First-principles data

*SiI3CH3 → *CH3 + *SiI3 on the Si-terminated (110) facet of Mo3Si / rev-vdW-DF2 (remark: this method missed its lab check) / barrier height from the adsorbed reactant to the transition state: 1.56 eV / E_a,app (from the gas-phase reactant): -0.60 eV
F on O's site in amorphous In-Ga-Zn oxide (In:Ga:Zn = 4:2:3), at an O site originally bonded to Ga at 1.89 Å, Ga at 1.92 Å, In at 2.29 Å, In at 2.30 Å / hybrid DFT (HSE06) (remark: a learned potential made the glass; not checked against measurements; one site in one model) / E_c − ε(1+/1-): -1.06 eV
amorphous InGaZnO4 with a low mass density of 5.24 g cm⁻³, O atom (bonded to 2 In and 2 Zn; 2.79 Å from the defect) at interstitial H (charge -1; as H on metal; nearest metals Ga at 1.6 Å, Zn at 2.4 Å, Zn at 2.4 Å, Zn at 2.8 Å and In at 3.0 Å) / LAK on r²SCAN geometries (remark: such values missed their lab check; a learned potential made the glass; usually not the lowest form at this charge) / C_Q (e²qQ/h) of ¹⁷O: -1.68 MHz
beta-Ga2O3, F_O-V_Ga associate, charge +1, spin 3/2, on the Ga site with 4 O at a mean 1.84 Å and the O site with 3 Ga at a mean 1.91 Å, about Cs symmetry, nucleus: Ga with 6 O at 1.91 to 2.12 Å, 4.51 Å from the atom with the most spin / DD-PBE0 on HSE06 geometries (remark: the ground state is unsure; the isotropic part lacks core polarization) / Fermi contact term for ⁶⁹Ga: -26.8 MHz / ⁶⁹Ga anisotropic hyperfine parameter b (A∥ = a + 2b): 0.43 MHz
α-cristobalite SiO2(101) surface with 4.9 single silanol groups/nm², reaction O-TaCl4* + H → O-TaCl3* + HCl (ligand's removal by a hydrogen atom; following O-H* + TaCl5 → O-TaCl4* + HCl; the grafted Ta is bonded to one O and one OH of the surface), slab area 1.63 nm² per cell / r²SCAN+rVV10 (remark: not checked against measurements) / reaction energy with reactants and products at infinite separation: -0.73 eV / energy change on going from infinitely separated reactants to surface-bound products, before any desorb: -0.82 eV / energy cost of releasing the product molecule from the surface into the gas phase: 0.09 eV
carbon occupying one chlorine site in a single layer of β-ZrNCl in vacuum / dielectric-dependent range-separated hybrid r²SCAN (remark: a further charge may be stable) / most stable charge state for E_F at midgap: 1 e / most positive thermodynamically stable charge: 2 e / minimum stable defect charge q_min: -1 e
OH-terminated amorphous TiO2 (4.1 OH nm⁻²), tetrakis(dimethylamido)titanium adsorbed on a full inhibitor layer of (dimethylamino)trimethylsilane (bound by SiMe3(NMe2) + H* → SiC3H9* + C2H7N; 3.4 per nm²), simulation cell cross-section 1.46 nm² / transition-state theory on optB88-vdW//r²SCAN+rVV10 (remark: not checked against measurements; one patch of a glass that a learned potential made; with estimated vibrations) / log10 of the molecular desorption rate constant in s⁻¹ at 150 °C: 9.4 / log10 of the molecular desorption rate constant in s⁻¹ at 250 °C: 11.2 / log10 of the molecular desorption rate constant in s⁻¹ at 350 °C: 12.4
clean Mo(110), C atom (bonded to 3 H and C; one of 2 alike) of intact adsorbed AlMe2(OiPr), surface coverage 0.89 nm⁻² / r²SCAN on r²SCAN+rVV10 geometries (remark: at best metastable, as a reacted form is lower) / ground-state q_Bader(C): 0.05 e / Q_Bader of C (final state, incl. core-hole charge): -1.11 e / Bader electrons gained by the adsorbate upon core-hole creation (overestimates the charge transfer): 0.44 / difference between the highest and lowest initial-state C 1s shifts of like atoms: 0.15 eV
substitutional Gd on the Al site at the 180° domain wall lying in the (21-30) plane of wurtzite AlN, IDB* model, kink interval 2½ cells, step mechanism: kink motion, charge: 0, wall area per defect: 82 Å² / LDA on r²SCAN+rVV10 geometries (remark: not checked against measurements; a deeper place may be missing) / binding energy of the defect to the domain wall, positive for attraction: 0.046 eV
Ta3N5 glass, reaction Ta-N + H2O → Ta-OH + H-N of one molecule with one Ta-N bond, attack on Ta bonded to 7 N, cleaving one typical 2.17 Å bond to N that links 3 Ta, at 98° and 100° to that bond / r²SCAN on r²SCAN+rVV10 geometries (remark: the same calculation in r2SCAN+rVV10 missed its lab check on reaction energies; a learned potential made the glass; other bonds change too; the search is unsure in glasses with a metal; the molecule falls apart with no barrier; the attacked bond doesn't fully break) / ΔE_rxn (vs. free molecule + empty glass, negative = favourable): -0.84 eV
PtBr⁻(g) → Pt⁻(g) + Br(g) / ωB97M-V//ωB97X-D3(BJ) (remark: not checked against measurements; unsure, as CCSD(T) disagrees; includes a large, rough spin-orbit shift) / E_diss at 0 K: 3.19 eV
hydroxylated monoclinic ZrO2(001), with 7.5 bridging OH per nm², etch step *Zr + *OH + HF(g) → *Zr-F + H2O(g) (HF turning OH into H2O), 1.07 nm^2 surface supercell / RPBE//r²SCAN+rVV10 (remark: not checked against measurements; a better way to the gas may need less) / reaction energy of the product desorption step: -0.08 eV
polar orthorhombic HfO2 [Pca21], point defect Re_Hf / DD-RSH-CAM (remark: spin-orbit coupling matters here, and is left out; less sure for a partly filled d or f shell) / ε(3+/2+) − E_v: 1.98 eV / E_c − ε(3+/2+): 5.13 eV / ε(2+/1+) − E_v: 2.25 eV / E_c − ε(2+/1+): 4.85 eV / ε(1+/0) − E_v: 3.45 eV / E_c − ε(1+/0): 3.66 eV
trivalent Si center back-bonded to two N atoms and one O atom near the Si(001)/Si2N2O interface, 3.5 Å into the amorphous Si2N2O from interface 1, total charge 0, reaction: Si• + HF → Si-F + H / hybrid DFT (HSE06) (remark: one path at one site in one model; the released atom ends up bonded, not free; an end point may not be fully relaxed; not checked against measurements) / formation energy of the initial state from the neutral dangling bond and gas-phase HF: 0.11 eV / saddle-point energy relative to the neutral dangling bond and HF at infinite separation: 1.09 eV / energy change from the isolated neutral dangling bond and gaseous HF to the final state: -0.43 eV / reaction energy from isolated reactants to isolated products: -0.65 eV
gaseous dmbd, 10 Pa in 100 Pa of N2, dmbd: 2,3-dimethylbutadiene / unimolecular rate theory on ωB97M(2)//PBE0-D3(BJ) (remark: the same calculation in ωB97M-V missed its lab check on main-group rates; faster routes may be missing) / upper bound on the total one-step unimolecular decomposition rate constant, as log10(k/s⁻¹), at 100 °C: -34.7 / upper bound on the total one-step unimolecular decomposition rate constant, as log10(k/s⁻¹), at 200 °C: -23.1 / upper bound on the total one-step unimolecular decomposition rate constant, as log10(k/s⁻¹), at 300 °C: -15.5 / upper bound on the total one-step unimolecular decomposition rate constant, as log10(k/s⁻¹), at 400 °C: -10.2 / temperature at which the upper bound on the total single-step unimolecular decomposition rate constant reaches 0.01 s⁻¹: 650 °C
heterostructure of monolayer MoSe2 on polar monolayer CuBiP2Se6, 2×2-on-1×1 interface, polar layer strained to the common lattice, with both its dipole and its Cu side facing away from MoSe2 / rev-vdW-DF2 (remark: not checked against measurements) / calculated bandgap: 0.71 eV
amorphous Al2O3 with a surface OH density of 7.2 nm⁻², Cl atom (bonded to Ga; accepting an H bond from O; one of 3 alike) of intact adsorbed GaCl3, surface coverage 0.90 nm⁻² / r²SCAN on r²SCAN+rVV10 geometries (remark: one small patch, and a learned potential made the glass; the surface is metastable, as it has a lower form; a bond of the surface opens) / ground-state q_Bader(Cl): -0.59 e / Q_Bader of Cl (final state, incl. core-hole charge): 0.12 e / Bader electrons gained by the adsorbate upon core-hole creation (overestimates the charge transfer): 0.12 / difference between the highest and lowest initial-state Cl 2p3/2 shifts of like atoms: 0.20 eV
borophosphosilicate glass with three B and two P to 14 Si (modelled as Si28B6P4O75), reaction B-O + HF → B-F + H-O of one molecule with one B-O bond, at one 1.35 Å bond picked as typical, with the attacked B bonded to 3 O, and the leaving O to 1 B and 1 Si at an angle of 142° to the bond, in the product / r²SCAN+rVV10 (remark: the glass is a bond-switching model) / net Bader charge of the boron atom under attack: 2.45 e / atoms-in-molecules (AIM) net charge of the leaving oxygen: -1.45 e / AIM charge on the fluorine atom from the reactant molecule: -0.85 e / QTAIM charge of the transferred H atom: 0.66 e
zircon-type HfSiO4, N_O-H_i associate, charge +1, spin 1/2, about C1 symmetry, nucleus: Si with 3 O at 1.60 to 1.61 Å and 1 N at 1.75 Å, 1.75 Å from the atom with the most spin / r²SCAN on HSE06 geometries (remark: this charge is never the stable one) / spin density integrated over the atom's Voronoi cell: -0.005 electrons
Cu substituting for Si at the Σ13 (510)[001] symmetric tilt grain boundary in diamond-cubic Si, substituting for Si 0.2 Å from the boundary plane, charge 0, one solute atom per 1.51 nm² / DFT (r2SCAN) (remark: not checked against measurements) / energy of the segregated solute minus that of the solute on a substitutional site in bulk Si: -0.51 eV
rock-salt MgO, point defect N_O, q = +1, S = 2/2, without phonon–carrier scattering, n_def = 1×10²⁰ cm⁻³ / HSE06 (partly with r²SCAN force constants) + T-matrix and Boltzmann transport (remark: the same calculation in r2SCAN missed its lab check on dopants that give free carriers; the defect's scattering is probably a little low; leaves out scattering by the defect's spin or reorientation) / drop in κ_lat at T = 300 K: 24 % / added lattice thermal resistivity Δ(1/κ_L) at 300 K: 5.7 m K/kW
amorphous In-Ga-Zn oxide (In:Ga:Zn = 2:3:1), metal with a share of the trapped electrons at interstitial H (charge -1; with two electrons trapped on metals) / DFT (r2SCAN) (remark: such values missed their lab check, which had only other elements; a learned potential made the glass; most sites may ionize in a larger cell; some sites include a lasting rearrangement of the glass; most sites are probably less stable than at charge +1) / ¹¹⁵In C_Q magnitude (mean of 7 In sites): 252 MHz / ¹¹⁵In nuclear quadrupole coupling constant C_Q (absolute value, minimum over 7 indium sites): 155 MHz / magnitude of the ¹¹⁵In NQCC C_Q, highest of 7 In-occupied sites: 341 MHz / standard deviation (1σ) of the magnitude of the ¹¹⁵In quadrupolar coupling constant C_Q over 7 In sites: 65 MHz
Si3N4 (amorphous, 4.3 NH2 + 4.3 NH per nm²), surface N atom (bonded to 4 Si; 4.0 Å below the adsorbate-free surface's top heavy atom) beside reacted NF3 (split into N2 (with N from the slab, with no bond to the surface), 2 × F (on Si) and HF (with H from the slab, with no bond to the surface)), surface coverage 0.86 nm⁻² / PBEsol ΔSCF on r²SCAN+rVV10 geometries (remark: its lab check passed, but had no case like this; one small patch, and a learned potential made the glass; the surface is metastable, as it has a lower form; other products may be lower) / N 1s binding energy (referenced to the vacuum level of the adsorbate-free surface, calibrated to one measured line): 401.95 eV / binding energy offset of the nitrogen 1s photoemission peak from the substrate's own peak: 0.78 eV
amorphous In-Ga-Zn oxide (In:Ga:Zn = 2:2:1), O atom (bonded to 1 In, 1 Ga and 1 Zn at 1.81 to 2.11 Å), defect-free, quenched sample 3 / HSE06 on r²SCAN geometries (remark: such values missed their lab check; a learned potential made the glass) / C_Q (e²qQ/h) of ¹⁷O: 4.78 MHz